Computed values

Crystal & System & Method & Remark & top zone-centre optical mode [cm⁻¹] \\
\hline
rock-salt titanium carbide & under 4 GPa pressure & PBEsol & without LO-TO splitting & 554 \\